{"compound": "Ni6CuIn5", "space_group": "Pmm2", "method": "DFT-LDA", "remark": "doubtful: it includes the strain energy of another functional's geometry", "ΔHf [eV atom⁻¹]": -0.15}
{"compound": "Al3CuIr(11-20) surface", "space_group": "P3m1", "system": "4.2-Å-thick slab", "method": "GGA-PBE", "vacuum work function [eV]": 4.59}
{"compound": "PtSeTe", "space_group": "P3m1", "system": "freestanding sheet, layer count 1", "method": "r2SCAN+D3(BJ)-ATM", "ΔHf [eV atom⁻¹]": -0.32}
{"compound": "VMoC2", "space_group": "R-3m", "system": "(10-10) surface, 4.3 Å film", "method": "GGA-PBEsol", "surface energy σ [J m⁻²]": 3.29}
{"compound": "Al6P4SbAs(010) surface", "space_group": "Cm", "system": "11.9-Å-thick slab", "method": "GGA-PBEsol", "theoretical VBM–CBM gap [eV]": 0.55}
{"compound": "PtAu", "space_group": "R-3m", "system": "(10-10) surface, 4.9 Å film", "method": "PET-MAD-S 1.6 (machine-learned potential)", "surface energy σ [J m⁻²]": 1.33}
{"compound": "SnRb2F6", "space_group": "P-3m1", "system": "barium at the rubidium position, 1/6 substitution", "method": "r²SCAN", "remark": "doubtful", "lattice constant a [Å]": 6.057, "unit-cell parameter c [Å]": 4.701, "average distance from the dopant site to its 12 nearest neighbors [Å]": 2.894, "relative change in mean atomic volume [%]": -0.938}
{"compound": "WP", "space_group": "P-6m2", "system": "neutral W interstitial, 36-atom cell, W-rich", "method": "GGA-PBE", "remark": "doubtful: it includes the strain energy of another functional's geometry", "defect formation enthalpy ΔHf [eV]": 9.68}